Simulation summary

amorphous InGaZnO4 of low density (5.53 g/cm³), O atom (bonded to 2 In and 1 Ga; to 2 In and 2 Ga without the defect; 3.01 Å from the defect) at interstitial H (charge -1; as a hydroxyl; nearest metals Ga at 2.3 Å, Ga at 2.4 Å, Ga at 3.0 Å, Ga at 3.0 Å and Ga at 3.1 Å) by LAK on r2SCAN geometries (remark: such values missed their lab check; a learned potential made the glass; metals trap two of the electrons, and in HSE06 such forms are almost never as stable as charge +1; includes a lasting rearrangement of the glass; the sign means little, as η is near 1) -> ¹⁷O quadrupolar coupling constant C_Q -2.83 MHz